According to PBE, Sc2Nb2AuAg (Cm) has an energy of formation of -0.11 eV per atom.
According to LDA, SnPtS2Se2 (P2/m) (remark: doubtful: it includes the strain energy of another functional's geometry) has an energy of formation of -0.44 eV per atom.